m-HfO2, osmium incorporated on the hafnium sublattice, N↑ − N↓ equivalent to 0 μB at q = -2 and 1 μB at q = -3 | HISS (remark: a lower electronic state was found; one charge is never the lowest (negative U); one vibration describes it poorly; the host also self-traps holes; such values missed their lab check) | full width at half maximum of the emission band at 0 K for hole capture at charge -3 0.39 eV
β-Si3N4, interstitial gold, N↑ − N↓ equivalent to 0 μB at q = +1 and 1 μB at q = 0 | DFT-r2SCAN (remark: such values missed their lab check) | free-to-bound emission linewidth at 0 K (electron capture in charge state +1) 0.63 eV | full width at half maximum of the emission band at 0 K for hole capture at charge 0 0.58 eV
4H-SiC, iridium incorporated on the silicon sublattice, Si_h site, net magnetic moment 1 μB when the charge is 0 and 2 μB when it is -1 | DFT-r2SCAN (remark: such values missed their lab check) | full width at half maximum of the emission band at 0 K for hole capture at charge -1 0.35 eV
α-quartz SiO2, iridium incorporated on the silicon sublattice, net spin moment: 0 μB for charge +1, 1 μB for charge 0, metastable defect configuration for charge 0 | HISS (remark: such values missed their lab check) | free-to-bound emission linewidth at 0 K (electron capture in charge state +1) 0.59 eV | full width at half maximum of the emission band at 0 K for hole capture at charge 0 0.57 eV